[r²SCAN+SOC] Cd2Te7Zn5 [R3m, No. 160], neutral V_Cd defect (site 1 of 2), 42-atom cell, from the pure elements (remark: doubtful: it includes the strain energy of another functional's geometry): defect formation energy = 2.20 eV
[PBEsol] RhSn2 [I4/mcm], Ga substituting for Sn, 1 in 16: DOS within ~0.4 eV of EF = 0.392 states/eV per atom
[PBEsol] CaNi3O4 [Pm-3n, No. 223], neutral V_Ca defect, 32-atom cell, from the pure elements (remark: doubtful): defect formation energy = 6.51 eV
[PBEsol+DMFT] YMnPt6 [P4/mmm]: largest long-lived d-shell local moment in the paramagnetic state = 4.019 μB, max. instantaneous d moment = 4.115 μB
[HSE06] CrPd4, (001) film, about 8 Å thick, with V for the outermost Cr: theoretical band gap = 0.00 eV
[r2SCAN] ordered In0.5Ga0.5Cu [P4/mmm, No. 123]: crystal density = 8.475 g cm⁻³, mean nearest-neighbour distance = 2.757 Å, In–neighbour distance averaged over the 12 closest atoms = 2.787 Å, Cu–neighbour distance averaged over the 12 closest atoms = 2.787 Å
[HSE06] Al6Fe [Cmcm, No. 63], Ga_Al defect (site 2 of 3), 1 in 24: substitutional energy = 0.17 eV
[PBEsol] Ba2Zn2O2SeTe [P3m1], (11-20) surface, 8.4 Å film: specific surface energy = 0.44 J/m2
[HSEsol+SOC] HfN3NbTi [P3m1, No. 156], (11-20) slab, 6.2 Å film: DOS within ~0.2 eV of EF = 0.270 states/eV per atom
[PBEsol] NiRh3Ru4 [P-6m2, No. 187], Fe_Rh defect (next to 6 Rh and 6 Ru), 16.7% Fe: length of lattice vector a = 2.670 Å, lattice parameter c = 16.71 Å, avg. dopant–NN distance (12 neighbors) = 2.592 Å, ΔV_atom/V_atom = -1.579 %
[LDA] Cs2ZnSi [Cmcm], neutral Cu interstitial, 32-atom cell: theoretical energy gap between occupied and unoccupied states = 0.000 eV
[LDA] S2Se7TeZn10 [C2, No. 5], middle pair (remark: doubtful: it includes the strain energy of another functional's geometry): defect–defect interaction energy (negative if attractive) = -0.021 eV
[HSE06] AlCo2Si2 [P-3m1, No. 164], Li_Al defect, 1 in 6 (remark: doubtful: it includes the strain energy of another functional's geometry): substitutional energy = 1.41 eV
[SevenNet-0 (machine-learned potential)] MgScNi [P4/mmm] (remark: doubtful: it relaxed to a cell whose proportions differ from the given one's by over 8%): lowest optical-branch frequency at the BZ center (negative for an imaginary mode) = 77.18 cm-1
[HISS] CHf2Mg [R3m, No. 160], (11-20) slab, 6.5 Å film: theoretical band gap = 0.00 eV
[r²SCAN+SOC] rubidium [I4/mmm, No. 139], (001) slab, 21.3 Å film: specific surface energy = 0.10 J/m2
[PBEsol] F5H2K2OV [C2/c, No. 15], Pb_V defect, 1 in 4: total magnetic moment per cell = 5 μB, maximum local spin moment = 1.330 μB
[HISS] YRh2Ga2 [P4/nmm], (100) surface, 6.3 Å film: DOS within ~0.2 eV of EF = 0.320 states/eV per atom
[TASK] AuCoO2 [R-3m, No. 166], neutral V_Co defect, 28-atom cell (remark: doubtful: the moment doesn't fit the electron count, so bands are partly filled on this k-mesh): total magnetic moment per cell = 21.43 μB, maximum local spin moment = 2.915 μB
[PBEsol] HfKTe2 [R3m, No. 160]: volume per atom = 29.9 Å^3/atom
[r²SCAN+D3(BJ)] SSe7Sn3Ta [Pm, No. 6], sheet, 1 layer: workfunction = 5.38 eV
[r2SCAN] BaAu2InBi [I-4m2], (100) surface, 9.4 Å film: mean nearest-neighbour distance = 2.932 Å, slab thickness between the outermost nuclei = 7.478 Å, minimum distance between any two atoms = 2.718 Å
[LAK] gaspéite (nickel(II) carbonate), neutral O_i defect, 40-atom cell (remark: not the ground state): total magnetic moment per cell = 16 μB, maximum local spin moment = 1.734 μB
[PBEsol+DMFT] CCrNNb [R3m, No. 160], Sn_Nb defect, 1 in 7: largest long-lived d-shell local moment in the paramagnetic state = 2.192 μB, max. instantaneous d moment = 2.698 μB
[HSE06] C4HfNbTa2 [Pmm2, No. 25], neutral V_Ta defect (site 1 of 2), 32-atom cell, from the pure elements (remark: doubtful: it includes the strain energy of another functional's geometry): defect formation energy = 5.59 eV
[r2SCAN] BaGaLiP2 [C2/m, No. 12], (001) slab, 8.3 Å film: specific surface energy = 0.53 J/m2
[HSE12s] ordered Mg0.5Cd0.5Te [Pmc21, No. 26]: theoretical minimum direct energy gap = 2.420 eV
[PBEsol] Br3K2Tl [Immm, No. 71], (001) slab, 13.9 Å film: E_vac − E_VBM = 4.85 eV
[PBEsol] Co2RhTa [P4/mmm, No. 123]: DOS within ~0.4 eV of EF = 0.952 states/eV per atom
[PBEsol] Au3W [Fm-3m, No. 225]: DOS within ~0.4 eV of EF = 1.072 states/eV per atom
[r²SCAN+D3(BJ)] HfSe3TeZr [C2/m, No. 12], neutral Hf_Zr defect (next to 6 Se), 36-atom cell, from the pure elements: defect formation energy = 0.10 eV
[PET-MAD-S 1.6 (machine-learned potential)] Pb3S4SeSn2 [C2, No. 5], Bi_Pb defect (site 3 of 3), 1 in 15: substitutional energy = 0.83 eV